First-principles data

According to a collision-limit estimate on CCSD(T)//PBE0-D3(BJ), the gas-phase reaction FeCpI(CO)2 → FeCp(CO)2 + I (remark: not checked against measurements; a large T1 diagnostic) has a log10 of an upper bound on the high-pressure rate constant in s⁻¹ at 200 °C of -6.8, a log10 of an upper bound on the high-pressure rate constant in s⁻¹ at 300 °C of -2.7 and a log10 of an upper bound on the high-pressure rate constant in s⁻¹ at 400 °C of 0.3.